Computed values

Compound & Space group & Case & Functional & Result \\
\hline
C & Fd3̄m, #227 & N at a substitutional site complexed with Be at a substitutional site, lowest formation energy configuration for each q & DD-r²SCAN & algebraically smallest eigenvalue of Pij, the elastic dipole tensor, in the +1 charge state with EF at the valence-band edge (positive if the crystal expands) 7.7 eV; intermediate principal component of the defect elastic dipole in charge state +1, Fermi energy at the valence-band maximum, positive for a defect that expands the host 7.7 eV; largest principal elastic dipole component, q = +1, Fermi level referenced to and set at the VBM (positive sign for lattice dilation) 16.1 eV \\
InP & - & P vacancy complexed with substitutional Be on the In site, lowest formation energy configuration for each q & HSE06 & minimum principal component of the elastic dipole tensor for q = 0 (positive = expansive) -19.3 eV; intermediate eigenvalue of the elastic dipole tensor in charge state 0 (positive for lattice expansion) -12.4 eV; maximum eigenvalue of the elastic dipole tensor Pij for q = 0 (positive = expansive) -5.2 eV \\